An Al-on-Si substitution (next to 4 Si) in tin silicide SnSi5 (Imm2) (10% Al substitution) was studied in LDA, where its calculated maximum gap around the Fermi energy equals 0.296 eV and its calculated energy of the lowest unoccupied state relative to the highest occupied state equals 0.000 eV.